polar orthorhombic (Pca21) ZrO2 with Y on 6.25% of the cation sites and compensating vacancies on 1.56% of the O sites, clamped to the polar phase's (001) plane at +2% biaxial strain, in its own lowest orientation, one quasi-random Zr30Y2O63 cell
functional: DFT (LDA)
remark: not checked against measurements
energy relative to the polar orthorhombic Pca2_1 film: -12.7 meV per formula unit

tetragonal (P42/nmc) ZrO2 with Ba on 3.12% of the cation sites and compensating vacancies on 1.56% of the O sites, clamped to the polar phase's (111) plane at 0% biaxial strain, in its own lowest orientation, one quasi-random Zr31BaO63 cell
functional: DFT (LDA)
remark: the same calculation in r2SCAN+rVV10 missed its lab check
energy relative to the polar orthorhombic Pca2_1 film: 12.3 meV per formula unit

Si-substituted ZrO$_{2}$ with the tetragonal P42/nmc structure and an Si cation fraction of 6.25%, epitaxially strained to the (111) plane of the polar phase at 0% biaxial strain, in its own lowest-energy orientation, single Zr$_{30}$Si$_{2}$O$_{64}$ SQS
functional: r2SCAN+rVV10
remark: this method missed its lab check
energy relative to the polar orthorhombic Pca2_1 film: -35.6 meV per formula unit

HfO$_{2}$ with the monoclinic P21/c structure and 6.25% cationic substitution by Ce, epitaxially strained to the (001) plane of the polar phase at 0% biaxial strain, in its own lowest-energy orientation, single Hf$_{30}$Ce$_{2}$O$_{64}$ SQS
functional: HSE06 on r2SCAN+rVV10 geometries
remark: not checked against measurements
energy relative to the polar orthorhombic Pca2_1 film: -43.9 meV per formula unit

Hf$_{0.5}$Zr$_{0.5}$O$_{2}$ with the monoclinic P21/c structure and 6.25% cationic substitution by Ti, epitaxially strained to the (111) plane of the polar phase at +3% biaxial strain, in its own lowest-energy orientation, single Hf$_{15}$Zr$_{15}$Ti$_{2}$O$_{64}$ SQS
functional: r2SCAN+rVV10
remark: not checked against measurements
energy relative to the polar orthorhombic Pca2_1 film: -42.8 meV per formula unit

magnesium-doped HfO$_{2}$ in the polar Pca2_1 phase, Mg on 3.12% of cation sites with compensating V_O on 1.56% of O sites, epitaxially strained to the (001) plane of the polar phase at -1% biaxial strain, in its own lowest-energy orientation, single Hf$_{31}$MgO$_{63}$ SQS
functional: DFT-r2SCAN
remark: not checked against measurements
energy relative to the polar orthorhombic Pca2_1 film: 0.0 meV per formula unit

monoclinic (P21/c) Hf0.5Zr0.5O2, clamped to the polar phase's (001) plane at -3% biaxial strain, in its own lowest orientation, one quasi-random Hf16Zr16O64 cell
functional: DFT-PBEsol
remark: not checked against measurements
energy relative to the polar orthorhombic Pca2_1 film: -47.7 meV per formula unit

gadolinium-doped ZrO$_{2}$ in the polar Pca2_1 phase, Gd on 6.25% of cation sites with compensating V_O on 1.56% of O sites, epitaxially strained to the (001) plane of the polar phase at 0% biaxial strain, in its own lowest-energy orientation, single Zr$_{30}$Gd$_{2}$O$_{63}$ SQS
functional: r2SCAN+rVV10
remark: not checked against measurements
energy relative to the polar orthorhombic Pca2_1 film: 0.0 meV per formula unit

aluminum-doped Hf$_{0.5}$Zr$_{0.5}$O$_{2}$ in the polar Pca2_1 phase, Al on 6.25% of cation sites with compensating V_O on 1.56% of O sites, epitaxially strained to the (001) plane of the polar phase at -2% biaxial strain, in its own lowest-energy orientation, single Hf$_{15}$Zr$_{15}$Al$_{2}$O$_{63}$ SQS
functional: DFT (LDA)
remark: not checked against measurements
energy relative to the polar orthorhombic Pca2_1 film: -21.5 meV per formula unit

antipolar Pbca phase of Hf$_{0.5}$Zr$_{0.5}$O$_{2}$ with Y substituted on 6.25% of the cation sites and 1.56% of the O sites vacant for charge compensation, epitaxially strained to the (111) plane of the polar phase at -2% biaxial strain, in its own lowest-energy orientation, single Hf$_{15}$Zr$_{15}$Y$_{2}$O$_{63}$ SQS
functional: DFT (LDA)
remark: not checked against measurements
energy relative to the polar orthorhombic Pca2_1 film: -11.8 meV per formula unit

monoclinic (P21/c) Hf0.5Zr0.5O2 with La on 6.25% of the cation sites and compensating vacancies on 1.56% of the O sites, clamped to the polar phase's (001) plane at +1% biaxial strain, in its own lowest orientation, one quasi-random Hf15Zr15La2O63 cell
functional: DFT-PBEsol
remark: not checked against measurements
energy relative to the polar orthorhombic Pca2_1 film: -27.9 meV per formula unit

monoclinic (P21/c) HfO2, clamped to the polar phase's (001) plane at +2% biaxial strain, in its own lowest orientation
functional: r2SCAN+rVV10
remark: not checked against measurements
energy relative to the polar orthorhombic Pca2_1 film: -77.5 meV per formula unit